Simulation summary

WC gives Ti2Sn (space group P6_3/mmc) a shear modulus (Hill average) of 62.70 GPa, a Young's modulus (Hill average) of 161.3 GPa, an elastic constant C11 of 223.9 GPa, an elastic constant C12 of 115.7 GPa, an elastic constant C13 of 46.96 GPa and an elastic constant C33 of 268.2 GPa.
SevenNet-l3i5 (machine-learned potential) gives Y6ScGaN8 (space group P2/m) a shear modulus (Hill average) of 92.40 GPa, a Young's modulus (Hill average) of 233.6 GPa, a Poisson's ratio (Hill average) of 0.264, a longitudinal speed of sound in a polycrystal of 7.105 km/s, a transverse speed of sound in a polycrystal of 4.021 km/s and an elastic Debye temperature of 555.0 K.